DFT results

r²SCAN predicts that a Ga atom (bonded to 4 O at 1.85 to 1.91 Å) in amorphous In-Ga oxide (In:Ga = 1:2) (defect-free, quenched sample 1) (remark: such values missed their lab check; a learned potential made the glass) has a ⁷¹Ga C_Q of 14.6 MHz and an EFG asymmetry parameter η of 0.61.
ωB97M-V//ωB97X-D3(BJ) predicts that Pd–O2CH bond cleavage in gas-phase Pd(O2CH) (remark: not checked against measurements) has a BDE(0 K) of 2.89 eV.
ωB97M-V//ωB97X-D3(BJ) gives the gas-phase dissociative ionization e⁻ + Si(NCO) → Si⁺ + NCO + 2 e⁻ (remark: not checked against measurements) a thermodynamic threshold (T = 0 K) of 12.61 eV.
HSE06 on r2SCAN geometries gives a Zn atom (bonded to 5 O; 3.40 Å from the defect) at an O vacancy (charge +2; the missing O was bonded to 2 In and 1 Ga; nearest metals In at 2.3 Å, In at 2.3 Å, Ga at 2.4 Å, Zn at 2.6 Å and Zn at 3.4 Å) in amorphous oxide with a metal composition of In:Ga:Zn = 4:2:3 (remark: such values missed their lab check; a learned potential made the glass) a ⁶⁷Zn NQCC (C_Q) of 13.0 MHz.
rev-vdW-DF2 gives O absorbed interstitially just under the Si-terminated Mo3Si(110) surface (1.5 O atoms/nm², lowest-energy site 2.15–4.3 Å below the surface) (remark: this method missed its lab check on pure metals) an O incorporation energy referenced to gaseous H2O minus H2 (negative means exothermic) of 2.31 eV and an energy referenced to oxygen adsorbed on the surface of 3.00 eV.
ωB97M-V//r2SCAN+rVV10 gives the reaction O-[C5H13O2Si]* + Mo(NtBu)2(NMe2)2 → O-Mo(NtBu)2(NMe2)* + [C5H13O2Si]NMe2 (Mo(NtBu)2(NMe2)2 = bis(tert-butylimido)bis(dimethylamido)molybdenum) at a full inhibitor layer of trimethoxy(propyl)silane (bound by Si(nPr)(OMe)3 + H* → SiC5H13O2* + CH4O; 2.8 per nm²), less one molecule per cell, on a-SiO2 (4.1 OH/nm²) (1.45 nm² periodic slab model) (remark: not checked against measurements; one patch of a glass that a learned potential made; the separated products may be too high; the slab has a lower form) a reaction energy between isolated reactants and isolated products of 0.56 eV.
DD-PBE0 on HSE06 geometries gives germanium at a substitutional site paired with zinc at a substitutional site in silicon (charge 0, spin 1, about Cs symmetry, nucleus: Si with 4 Si at 2.36 to 2.37 Å, 7.73 Å from the atom with the most spin, mean of 2 alike) (remark: the ground state is unsure; the isotropic part lacks core polarization) an isotropic HFCC of ²⁹Si of -5.14 MHz and an A_dip(²⁹Si) (A∥ = A_iso + 2A_dip) of -2.21 MHz.
r²SCAN gives wurtzite AlN co-doped with Zn (16.7% of cation sites) and Ti (16.7% of cation sites) (zero pressure, one Al32Zn8Ti8N48 SQS) (remark: not checked against measurements) an a-axis lattice constant of 3.168 angstrom and a c of 5.039 angstrom.